When Pd2TbSi2 (I4/mmm) is calculated with r2SCAN, from the optical spectrum, the Drude plasma energy ħω_p is 5.59 eV.
We ran HSE on Li5Ni3Ti2O10 (P-1) (temperature: 300) (remark: without scattering by spins) and found that its lattice thermal conductivity (LTC) along the highest-LTC direction, HSE06-BTE, 300 K is 5.80 W/(m K), its average lattice thermal conductivity without isotope scattering at 300 K from the Boltzmann transport equation using HSE06 is 5.37 W/(m K), its BTE-calculated a-axis lattice thermal conductivity κ_L at T = 300 K at the HSE06 level is 5.61 W/(m K), its κ_L along b at 300 K (BTE, HSE06) is 5.08 W/(m K) and its c-axis κ_l at T = 300 K obtained by solving the BTE at the HSE06 level is 5.16 W/(m K).